DFT results

We ran GGA-PBE on Se1 Sn1 Te1 [P-3m1] and found that its density of states within about 0.2 eV of the Fermi level is 0.526 states/eV per atom.
When NbGa2 [I4/mmm] (at 9 GPa) is calculated with WC, the density of states within about 0.2 eV of the Fermi level is 0.790 states/eV per atom and the mean Fermi velocity is 4.109 10⁵ m/s.